Calculated properties

We ran LAK on r²SCAN geometries on an In atom (with a share of the trapped electrons; neighbours O at 2.09, 2.12, 2.14 and 2.23 Å; nearest metal In at 2.77 Å; 5.63 Å from the defect) at interstitial H (charge -1; as a hydroxyl; nearest metals Zn at 2.4 Å, Zn at 2.4 Å, Ga at 2.5 Å, In at 2.9 Å and Ga at 2.9 Å) in amorphous InGaZnO4 of low density (5.53 g/cm³) (remark: such values missed their lab check, which had only other elements; a learned potential made the glass; metals trap two of the electrons, and in HSE06 such forms are almost never as stable as charge +1; includes a lasting rearrangement of the glass) and found that its indium-115 quadrupolar coupling C_Q is 395 MHz and its ηQ is 0.33.